Simulation summary

With r2SCAN, harmonic, we obtain for SrLa5Ga5HfO18 (space group P3) a lowest zone-center optical phonon frequency from r2SCAN (imaginary modes shown as negative) of -26 cm^-1, a highest q = 0 phonon frequency from the analytic part of the r2SCAN dynamical matrix of 806 cm^-1, a softest cell-doubling zone-boundary phonon in r2SCAN (imaginary frequencies given as negative) of 31 cm^-1, a most negative vibrational frequency with the r2SCAN meta-GGA (0 if all frequencies are real) of -26 cm^-1 and a highest lattice vibrational frequency from the r2SCAN meta-GGA of 809 cm^-1.
Experimentally, KTaO3 (cubic perovskite, Pm-3m) has a highest zone-centre phonon of 838 cm⁻¹ (232 K, infrared reflectance). With r2SCAN, harmonic, we obtain for potassium tantalum oxide (space group R-3) a lowest zone-center optical phonon frequency from r2SCAN (imaginary modes shown as negative) of 97 cm^-1, a highest q = 0 phonon frequency from the analytic part of the r2SCAN dynamical matrix of 791 cm^-1, a softest cell-doubling zone-boundary phonon in r2SCAN (imaginary frequencies given as negative) of 38 cm^-1, a most negative vibrational frequency with the r2SCAN meta-GGA (0 if all frequencies are real) of 0 cm^-1, a highest lattice vibrational frequency from the r2SCAN meta-GGA of 799 cm^-1 and an average phonon frequency (r2SCAN) of 338 cm^-1.
With r2SCAN, harmonic, we obtain for LuAl (space group Pm-3m) a lowest zone-center optical phonon frequency from r2SCAN (imaginary modes shown as negative) of 243 cm^-1, a highest q = 0 phonon frequency from the analytic part of the r2SCAN dynamical matrix of 243 cm^-1, a softest cell-doubling zone-boundary phonon in r2SCAN (imaginary frequencies given as negative) of 38 cm^-1, a most negative vibrational frequency with the r2SCAN meta-GGA (0 if all frequencies are real) of 0 cm^-1, a highest lattice vibrational frequency from the r2SCAN meta-GGA of 272 cm^-1 and an average phonon frequency (r2SCAN) of 165 cm^-1.